compound; space group; case; functional; remark; result; expt.
Zr₅CSb₃(101̄0) surface; P6₃/mcm; -; DFT (r2SCAN); -; work function 4.16 eV; -
ScTbTe(001) surface; P4/nmm; -; DFT (PBEsol); -; work function 2.57 eV; -
Ga₉Pt₂Lu₃; Immm; -; DFT (r2SCAN); -; net magnetization 0.00 μ_B/atom; -
AlNi₂Sc; Fm3̄m; -; revTPSS; -; net magnetization 0.00 μ_B/atom; -
cubic silicon nitride; -; -; DFT (r2SCAN); -; "crystallographic density Dx 4.03 g/cc; energy relative to competing phases 161 meV atom⁻¹; atomisation energy per atom 5.86 eV atom⁻¹"; "density 4.03 g/cm³ (γ, spinel); Si3N4 (hexagonal): cohesive energy 5.93 eV per atom (atomization energy from thermochemical data at 298 K)"
Hf2Zn3; I4/mmm; -; DFT (r2SCAN); -; "hyperbolic bandwidth 0.00 eV; C* 8; color coordinate L* 77; a* value 3; b* (yellowness/blueness) 7; minimum plasma frequency over polarization directions 3.29 eV"; -
ThGe₂ (thorium digermanide); Cmcm; -; DFT (r2SCAN); -; "crystallographic density Dx 8.86 g/cc; energy relative to competing phases 22 meV atom⁻¹; atomisation energy per atom 5.21 eV atom⁻¹; electronic DOS g(EF) 0.33 per eV per atom"; density 8.64 g/cm³ (ZrSi2 type, pycnometry)
Ag₂O₃ (silver(III) oxide); Fdd2; temperature: 300; Boltzmann equation in the hybrid HSE06; -; "HSE06-BTE ⟨κl⟩ at 300 K 30.24 W/mK; κL along the lowest-κ direction at 300 K (HSE06, BTE) 16.53 W/mK; highest-to-lowest directional ratio of lattice thermal conductivity κl at 300 K obtained by solving the BTE with HSE06 2.58; HSE06-BTE average phonon linewidth normalized by frequency at 300 K 0.47 %; off-diagonal share of the lattice thermal conductivity at 300 K in an HSE06 BTE calculation 1.47 %"; -
Ni₅Sc₉Ge₈; Immm; -; DFT (r2SCAN); -; heat of formation -0.81 eV atom⁻¹; -
rosenhahnite (Ca₃Si₃O₁₀H₂); -; -; DFT (r2SCAN); -; net magnetization 0.00 μ_B/atom; -
Bi₁₀Sr₈O₂₇; R3̄; -; Meep, on r2SCAN with the gap of HSE06; -; "polarization extinction ratio (PER) of the wire grid at 248 nm 16.1 dB; wire-grid polarizer transmittance at 248 nm 54 %"; -
Al₃TiY₂; R3̄m; -; DFT (r2SCAN); -; bulk modulus K 82 GPa; -
AlFeNa₂Si₄O₁₂(100) surface; C2; -; r2SCAN+U; -; γ_surf 1.35 J/m2; -
IrInSr₃O₆(011̄2) surface; R3̄c; -; DFT (r2SCAN); -; γ_surf 1.28 J/m2; -
InHg₂CuS₄; I4̄2m; -; DFT (r2SCAN); -; heat of formation -0.42 eV atom⁻¹; -
Ti₅Si₂N₃; R3̄m; -; DFT (r2SCAN); -; "crystallographic density Dx 4.81 g/cc; energy relative to competing phases 50 meV atom⁻¹; atomisation energy per atom 6.14 eV atom⁻¹; electronic DOS g(EF) 0.37 per eV per atom"; -
CoVP; Pnma; -; DFT (r2SCAN); -; elastic modulus 353 GPa; -
ZnBa₂N₂; I4/mmm; -; hybrid DFT (HSE06); -; heat of formation -0.42 eV atom⁻¹; -
Ti4CN; Imma; -; r2SCAN+rVV10; the magnetic order is undecided; net magnetization 0.08 μ_B/atom; -
T2-Nb₅SiB₂; -; -; DFT (r2SCAN); -; net magnetization 0.00 μ_B/atom; -
AuSi(041) surface; Cmcm; -; DFT (r2SCAN); -; work function 4.84 eV; -
Al4SnSb2Se; I-42m; -; hybrid DFT (HSE06); -; calculated min. direct gap 1.57 eV; -
SnCa₃Se₄; R3̄m; temperature: 600, bands: hse06, carriers: holes, doping: 19; strained cells' stresses (r2SCAN); -; input longitudinal modulus for the AMSET calculation 97 GPa; -
FeSi-type RuGe; -; -; DFT (r2SCAN); -; bulk modulus K 187 GPa; -
YInB₂O₆; R3̄; -; r2SCANh; -; "optical permittivity ε_opt 3.18; lowest zone-center optical phonon frequency 135 1/cm; highest zone-centre vibrational frequency including the LO shift 1399 1/cm"; -
AlHg₂CuTe₄; I4̄; temperature: 300; hybrid DFT (HSE06); -; "lattice contribution to the thermal conductivity at 300 K, maximum over all directions (Boltzmann transport, HSE06) 1.57 W/mK; Tr(κL)/3 of the isotope-pure crystal at 300 K from the phonon Boltzmann equation with HSE06 1.52 W/mK; fraction of the scattering of heat-carrying phonons arising from four-phonon (4ph) processes in an HSE06 Boltzmann transport calculation at 300 K 23.5 %; mean free path above which phonons carry half of the heat at 300 K (Boltzmann transport, HSE06) 116.1 nm; lattice thermal conductivity along the a axis at 300 K from the Boltzmann transport equation with HSE06 1.49 W/mK; κL along b at 300 K (BTE, HSE06) 1.49 W/mK"; -
HgCu₂SiSe₄; Pmn2₁; -; DFT (r2SCAN); -; "crystallographic density Dx 6.19 g/cc; energy relative to competing phases -3 meV atom⁻¹; atomisation energy per atom 3.23 eV atom⁻¹"; density 6.248 g/cm³ (wurtz-stannite, 300 K, X-ray)
MgPt2Zn4; P42/mnm; -; DFT (r2SCAN); -; "crystallographic density Dx 10.12 g/cc; energy relative to competing phases 83 meV atom⁻¹; atomisation energy per atom 3.17 eV atom⁻¹; electronic DOS g(EF) 0.38 per eV per atom"; -
CuBSeS; Cc; -; r2SCAN's bands fitted to HSE06's (with spin-orbit coupling); -; SOC-included HSE06 gap of the input bands 2.36 eV; -
WO₃ (tungsten trioxide); P2₁/c; -; MPB, on r2SCAN with the gap of HSE06; -; shortest anomalous-dispersion wavelength λ_min of a waveguide 719 nm; -
CaB₂C₆; Fmm2; -; hybrid DFT (HSE06); -; net magnetization 0.00 μ_B/atom; -
Al₂BeSiN₄; Pc; -; r2SCAN+rVV10; -; heat of formation -1.55 eV atom⁻¹; -